Y<sub>2</sub>NiGe<sub>3</sub> (Fddd) by r2SCAN → rigidity modulus 64 GPa, Young's modulus of elasticity 157 GPa
H<sub>2</sub>Si<sub>2</sub>C<sub>2</sub>O (P-3m1) by r2SCAN+rVV10 → rigidity modulus 55 GPa, Young's modulus of elasticity 131 GPa
TiCuAg2 (P4/nmm) by r2SCAN → rigidity modulus 35 GPa, Young's modulus of elasticity 96 GPa
Ti<sub>2</sub>Ta<sub>2</sub>O<sub>9</sub> (C2/c) by r2SCAN → rigidity modulus 82 GPa, Young's modulus of elasticity 203 GPa
KBaScMoO<sub>6</sub> (F-43m) by r2SCAN → rigidity modulus 97 GPa, Young's modulus of elasticity 241 GPa
PtMoO<sub>4</sub> (I-4) by r2SCAN+U → rigidity modulus 20 GPa, Young's modulus of elasticity 47 GPa
Sc<sub>2</sub>SnTe (P4/nmm) by r2SCAN → rigidity modulus 25 GPa, Young's modulus of elasticity 66 GPa
LiMn<sub>6</sub>Si<sub>6</sub> (P6/mmm) by r2SCAN → rigidity modulus 107 GPa, Young's modulus of elasticity 257 GPa
LiCuSiS3 (P42/mnm) by r2SCAN+rVV10 → rigidity modulus 10 GPa, Young's modulus of elasticity 29 GPa
TiMo2P (I-42m) by r2SCAN → rigidity modulus 76 GPa, Young's modulus of elasticity 205 GPa
Cs2AuF (Pnma) by r2SCAN+rVV10 → rigidity modulus 6 GPa, Young's modulus of elasticity 17 GPa
CsCo<sub>24</sub>Ge<sub>26</sub> (Pm) by r2SCAN → rigidity modulus 34 GPa, Young's modulus of elasticity 83 GPa
Ba3IrC (Pmmm) by r2SCAN → rigidity modulus 12 GPa, Young's modulus of elasticity 30 GPa
CaCu<sub>2</sub>O<sub>2</sub> (I4<sub>1</sub>/amd) by r2SCAN → rigidity modulus 31 GPa, Young's modulus of elasticity 83 GPa
SrPbF<sub>4</sub> (P4/mmm) by r2SCAN+rVV10 → rigidity modulus 30 GPa, Young's modulus of elasticity 79 GPa
C$_{4}$Th$_{3}$U (Cmmm) by r2SCAN → rigidity modulus 71 GPa, Young's modulus of elasticity 182 GPa
Ta2Ga5Al (P21) by r2SCAN → rigidity modulus 100 GPa, Young's modulus of elasticity 243 GPa
YBiAsCl<sub>3</sub> (P-3) by r2SCAN+rVV10 → rigidity modulus 9 GPa, Young's modulus of elasticity 22 GPa
ilmenite-type MgGeO<sub>3</sub> (R-3) by r2SCAN → rigidity modulus 108 GPa, Young's modulus of elasticity 271 GPa
LiIn<sub>2</sub>GaAs<sub>2</sub>Te<sub>2</sub> (P-4m2) by r2SCAN+rVV10 → rigidity modulus 18 GPa, Young's modulus of elasticity 48 GPa
BaPtSn (P213) by r2SCAN → rigidity modulus 18 GPa, Young's modulus of elasticity 48 GPa
MgIn2S4 (Fd-3m) by r2SCAN+rVV10 → rigidity modulus 27 GPa, Young's modulus of elasticity 73 GPa
Mg<sub>2</sub>Al<sub>2</sub>Se<sub>5</sub> (C2) by r2SCAN+rVV10 → rigidity modulus 19 GPa, Young's modulus of elasticity 51 GPa
GdIn6GaSe20 (P21) by r2SCAN+rVV10 → rigidity modulus 8 GPa, Young's modulus of elasticity 20 GPa